Simulation summary

Calculations on ordered Hf0.5Zr0.5O2 (P2_12_12, orthorhombic) with SCAN (remark: doubtful: it includes the strain energy of another functional's geometry) yield a formation energy of -3.85 eV per atom.

Calculations on TiTaCSi (R3m) with AM05 (remark: doubtful: it includes the strain energy of another functional's geometry) yield a formation energy of -0.63 eV per atom.